Computed values

MACE-MPA-0 (machine-learned potential) run on tetragonal CrPt2In (P4/mmm, tetragonal), +2.4% biaxial strain in the (001) plane, other dimensions held finished: strain-induced change in total energy = 17.96 meV/atom, average in-plane stress (tensile positive) = 6.796 GPa
r2SCAN run on monoclinic Ni10HgAu (C2/m, monoclinic), +4.5% shear strain between [010] and [100] (remark: doubtful) finished: strain-induced change in total energy = 8.585 meV/atom, shear stress component = 5.128 GPa
MS-PBEl run on monoclinic Al8C2S7O (Cm, monoclinic), +0.75% biaxial strain in the (010) plane finished: strain-induced change in total energy = 0.700 meV/atom, average in-plane stress (tensile positive) = 0.850 GPa
PET-OMat-S (machine-learned potential) run on rhombohedral B7As3Sb4 (R3, rhombohedral), -2.4% biaxial strain in the (0001) plane finished: strain-induced change in total energy = 17.21 meV/atom, average in-plane stress (tensile positive) = -7.352 GPa